Calculated properties

DFT (PBE) gives the (010) Al1 B1 N2 surface (space group Cm) (5.3 Å thick layer) an ionization potential of 5.02 eV.

revPBE gives the (010) ordered GeS0.5Te0.5 surface (space group Cm) (6.1 Å thick layer) (remark: doubtful: it includes the strain energy of another functional's geometry) a surface energy of 0.29 J/m².

PBE+D3(BJ) predicts that Bi1 C2 Nb1 (space group R3m) has a volume of 18.3 Å³ per atom.

PBEsol+D3(BJ) gives the (110) ordered CuIn0.5Al1.5 surface (space group Fmm2) (6.5 Å thick layer) (remark: doubtful: it includes the strain energy of another functional's geometry) a surface energy of 1.59 J/m².

DFT (PBEsol) gives the (100) Ni3 Sn1 surface (space group Pmmn) (6.3 Å thick layer) a work function of 4.86 eV.

PBE0@PBE predicts that the (0001) C1 O2 surface (space group P3121) (6.1 Å thick layer) has a calculated band gap of 8.11 eV.

DFT (PBE) predicts that the neutral Cu interstitial in La1 Nb2 O8 Y1 (space group C2) (24 atoms per supercell) has a largest shift of a host atom of 0.199 Å.

HSE06@PBE gives an atomically thin sheet of Ca1 Cl2 (space group R-3m) (2 monolayers) a calculated smallest direct gap of 7.307 eV. Experimentally, bulk Ca1 Cl2 (Pnnm) has a band gap of 10.5 eV (single crystal, XPS and quantum yield).